Calculated properties

[r2SCAN+D3(BJ)-ATM] La3PdGe3 (010) (space group No. 44), slab thickness = 10.8 Å: calculated E_g = 0.00 eV
[PBEsol] Y6As5Bi (010) (space group No. 12), slab thickness = 6.2 Å: vacuum work function = 3.75 eV